Formula	Space group	System	Theory	Remark	Result
CaScSe2	P4/nmm	(100) surface, 7.9 Å film	PBEsol	-	density of states within about 0.2 eV of the Fermi level 0.423 states/eV per atom
Ag4TeO5	I4/m	(001)-oriented surface, slab thickness = 5.9 Å	r²SCAN	-	electron affinity 5.04 eV
YPtPdIn	P6_3mc	-	HSE06	-	density of states within about 0.4 eV of the Fermi level 0.474 states/eV per atom
Fe4Ni	R-3m	(10-11)-oriented surface, slab thickness = 6.3 Å	LDA	doubtful: it includes the strain energy of another functional's geometry	surface energy 3.09 J/m²
BaCaRuAlO6	F-43m	-	HSE06	not the ground state	net magnetic moment 0.30 μB per atom
BiSb5Se3Te6	P3m1	Bi_Se× (next to 6 Sb), 45-atom cell, μi = μi(pure element)	MACE-MPA-0+D3(BJ) (machine-learned potential)	-	formation energy 1.24 eV
Ti5In4	I4/mmm	-	HSE06	-	density of states within about 0.2 eV of the Fermi level 0.372 states/eV per atom
BaMgAuAg	R3m	(11-20)-oriented surface, slab thickness = 9.5 Å	r²SCAN	-	surface energy 0.68 J/m²
SrRhAs	P2_13	-	HISS	-	computed band gap 0.00 eV
TiPt2Cu	P4/mmm	-	EAM (force field)	-	lowest optical phonon at the zone centre (negative if imaginary) 92.28 cm⁻¹
La4Rh	I4_1/amd	V_Rh×, 30-atom host supercell, Rh-rich regime	rev-vdW-DF2	doubtful: it includes the strain energy of another functional's geometry	formation energy 2.01 eV
Ba3In2O4S2	I4/mmm	(101)-oriented surface, slab thickness = 12.7 Å	HSE06	-	surface energy 0.69 J/m²